DFT results

A nanosheet of ordered GeSe0.5Te0.5 [Pmc21] (2-layer) was studied in hybrid DFT (HSE06) (remark: doubtful: the cells may differ in a second way, such as a distortion that only some of them made, so their differences needn't come from the stated change), where its computed electronic band gap equals 0.89 eV.

A neutral Cd vacancy (site 5 of 6) in Cd8S7Se [Pmm2] (32-atom cell, from the pure elements) was studied in vdW-DF3-opt2 (remark: doubtful: it includes the strain energy of another functional's geometry), where its formation energy E_f equals 3.49 eV.

Within r²SCAN+rVV10, a (1 0 0)-oriented ScNi2Al2 surface [P4/nmm] (d_slab = 7.6 Å) is found to have a D(E) averaged from about 0.2 eV below to about 0.2 eV above EF of 0.503 states/eV per atom.

Within DFT (PBEsol), a (11-20)-oriented ordered CrW0.5Mo0.5N2 surface [P-6m2] (d_slab = 4.2 Å) is found to have a mean nearest-neighbour distance of 1.960 Å, a slab thickness between the outermost nuclei of 2.643 Å and a closest atom–atom distance of 1.922 Å.

Within PET-MAD-S 1.6+D3(BJ) (machine-learned potential), Nb2Sn3S10 [C2/m] is found to have a bulk modulus B0 of 35 GPa.

Within PET-OMat-S (machine-learned potential), Mg3BeC4N8 [I222] is found to have a volume of 13.0 A^3/atom.

Y4S3O4 [Amm2] was studied in SCAN (remark: doubtful: it includes the strain energy of another functional's geometry), where its heat of formation equals -3.25 eV/atom.

a (11-20)-oriented MgYPd4Sn2 surface [R-3m] (d_slab = 6.9 Å) was studied in DFT (r2SCAN) (remark: doubtful), where its D(E) averaged from about 0.2 eV below to about 0.2 eV above EF equals 0.464 states/eV per atom.